First-principles data

| formula | space group | system | method | remark | result |
|---|---|---|---|---|---|
| ScAuGa | P63mc | +1.6% biaxial strain in the (0001) plane | PET-MAD-S 1.6 (machine-learned potential) | - | energy relative to the unstrained structure 5.296 meV/atom; direction-averaged in-plane stress σip (positive for tension) 2.873 GPa |
| rock-salt InAs | - | +1.6% biaxial strain in the (111) plane, other dimensions held | SevenNet-l3i5 (machine-learned potential) | - | energy relative to the unstrained structure 4.586 meV/atom; direction-averaged in-plane stress σip (positive for tension) 1.855 GPa |
| SnPtSe4 | - | sheet, -1.2% uniaxial strain in its plane, at right angles to a shortest lattice vector | PBE | - | energy relative to the unstrained structure 1.208 meV/atom; 2D uniaxial stress σ (positive in tension) -0.766 N/m |
| WMoO₆ | - | free-standing 2D crystal, -0.8% biaxial strain in its plane | PBEsol | - | energy relative to the unstrained structure 2.473 meV/atom; mean in-plane 2D stress (positive = tensile) -2.466 N/m |
| tetragonal SrHfBi₂Sb₄ | #123 | +3% biaxial strain in the (001) plane, other dimensions held | PBE | doubtful: it includes the strain energy of another functional's geometry | energy relative to the unstrained structure -11.71 meV/atom |
| LaPtInSi2 | Pmm2 | +2% uniaxial strain along [100] | LDA | doubtful: it includes the strain energy of another functional's geometry | energy relative to the unstrained structure 5.513 meV/atom |
| TaCrP8 | C2 | -2% biaxial strain in the (001) plane | PET-OMat-S (machine-learned potential) | - | energy relative to the unstrained structure 13.92 meV/atom; direction-averaged in-plane stress σip (positive for tension) -7.065 GPa |
| trigonal MgZnO₂ | #156 | +0.75% biaxial strain in the (11-20) plane | PET-MAD-S 1.6 (machine-learned potential) | - | energy relative to the unstrained structure 0.742 meV/atom; direction-averaged in-plane stress σip (positive for tension) 1.359 GPa |
| TiZr₂S₆ | - | free-standing 2D crystal, -1.2% uniaxial strain in its plane, at right angles to a shortest lattice vector | PBEsol | - | energy relative to the unstrained structure 1.298 meV/atom; 2D uniaxial stress σ (positive in tension) -0.943 N/m |
| monoclinic BaSrTi₂O₆ | #8 | -2% biaxial strain in the (001) plane | MACE-MPA-0+D3(BJ) (machine-learned potential) | - | energy relative to the unstrained structure 6.049 meV/atom; direction-averaged in-plane stress σip (positive for tension) -4.585 GPa |
| monoclinic Ga₂AlN₃ | #8 | +3% biaxial strain in the (100) plane | MACE-MPA-0 (machine-learned potential) | - | energy relative to the unstrained structure 19.92 meV/atom; direction-averaged in-plane stress σip (positive for tension) 9.254 GPa |
| monoclinic Si₂GeO₆ | #5 | +3.6% biaxial strain in the (001) plane, other dimensions held | PBEsol | - | energy relative to the unstrained structure 7.330 meV/atom; direction-averaged in-plane stress σip (positive for tension) 2.601 GPa |
| ScCdInO4 | Imma | -3% uniaxial strain along [100] | MACE-MPA-0 (machine-learned potential) | - | energy relative to the unstrained structure 5.684 meV/atom; σ (uniaxial, tension positive) -4.357 GPa |
| orthorhombic MnFeCo₂Ni₄ | #25 | +1.2% uniaxial strain along [001] | MACE-MPA-0 (machine-learned potential) | - | energy relative to the unstrained structure 0.866 meV/atom; σ (uniaxial, tension positive) 2.078 GPa |
| rhombohedral CsLaS₂ | #166 | +3% shear strain between [0001] and [1-100] | PBE+D3 | - | energy relative to the unstrained structure 1.779 meV/atom; tangential stress 0.592 GPa |
| W2MoSi6 | C222 | +4.5% uniaxial strain along [100], other dimensions held | PBEsol | - | energy relative to the unstrained structure 33.11 meV/atom; σ (uniaxial, tension positive) 16.73 GPa |
| monoclinic NbW₃CN₃ | #8 | +1.5% biaxial strain in the (001) plane | MACE-MPA-0 (machine-learned potential) | - | energy relative to the unstrained structure 9.501 meV/atom; direction-averaged in-plane stress σip (positive for tension) 9.664 GPa |
| rhombohedral Cd₂SeTe | #160 | +2% biaxial strain in the (0001) plane | r2SCAN+rVV10 | - | energy relative to the unstrained structure 5.943 meV/atom; direction-averaged in-plane stress σip (positive for tension) 1.496 GPa |
| monoclinic Ga₄As₃Sb | #8 | +1.5% biaxial strain in the (001) plane, other dimensions held | GFN1-xTB (tight binding) | - | energy relative to the unstrained structure 4.411 meV/atom; direction-averaged in-plane stress σip (positive for tension) 1.792 GPa |
| monoclinic MgZn₂O₃ | #12 | -0.75% biaxial strain in the (001) plane | MACE-MPA-0 (machine-learned potential) | - | energy relative to the unstrained structure 1.185 meV/atom; direction-averaged in-plane stress σip (positive for tension) -2.550 GPa |
| monoclinic YGa₂AlN₄ | #6 | -2.4% biaxial strain in the (001) plane, other dimensions held | LDA | - | energy relative to the unstrained structure 17.94 meV/atom; direction-averaged in-plane stress σip (positive for tension) -10.02 GPa |
| cubic Lu₂Si₂O₇ | #227 | +0.5% uniaxial strain along [110] | MACE-MPA-0 (machine-learned potential) | - | energy relative to the unstrained structure 0.216 meV/atom; σ (uniaxial, tension positive) 1.401 GPa |
| trigonal Co₃Cu₄Pt | #156 | +0.8% biaxial strain in the (0001) plane | EAM (force field) | - | energy relative to the unstrained structure 1.311 meV/atom; direction-averaged in-plane stress σip (positive for tension) 2.181 GPa |
| trigonal AgSbSeTe | #156 | +2% biaxial strain in the (0001) plane, other dimensions held | PBE | - | energy relative to the unstrained structure 7.368 meV/atom; direction-averaged in-plane stress σip (positive for tension) 2.116 GPa |